## AgSb4Te7 (P-3m1)
r2SCAN+rVV10 results
average Bader charge of Ag: 0.19 e
average Bader charge of Sb: 0.59 e
average Bader charge of Te: -0.37 e

## IrTa<sub>7</sub> (Pm-3, cubic)
r2SCAN meta-GGA results
average Bader charge of Ta: 0.33 e
average Bader charge of Ir: -2.28 e

## CsAuI2Br2 (P21/c)
r2SCAN+rVV10 results
average Bader charge of Cs: 0.84 e
average Bader charge of Au: 0.32 e
average Bader charge of I: -0.20 e
average Bader charge of Br: -0.38 e

## La<sub>5</sub>P<sub>4</sub>F (I4, tetragonal)
r2SCAN+rVV10 results
average Bader charge of La: 1.63 e
average Bader charge of P: -1.81 e
average Bader charge of F: -0.88 e

## TcHgO<sub>4</sub>F (C2/m, monoclinic)
r2SCAN+rVV10 results
average Bader charge of Hg: 1.33 e
average Bader charge of Tc: 2.63 e
average Bader charge of O: -0.83 e
average Bader charge of F: -0.65 e

## Pb<sub>2</sub>Cu<sub>7</sub>As<sub>6</sub>O<sub>24</sub> (P-1, triclinic)
r2SCAN+U results
average Bader charge of Pb: 1.56 e
average Bader charge of Cu: 1.29 e
average Bader charge of As: 2.82 e
average Bader charge of O: -1.21 e

## AlNiSrSi<sub>2</sub> (I-4m2, tetragonal)
r2SCAN meta-GGA results
average Bader charge of Sr: 1.31 e
average Bader charge of Ni: -0.43 e
average Bader charge of Al: 1.86 e
average Bader charge of Si: -1.37 e

## zinc manganite (I4<sub>1</sub>/a, tetragonal)
r2SCAN+U results
average Bader charge of Zn: 1.35 e
average Bader charge of Mn: 1.82 e
average Bader charge of O: -1.25 e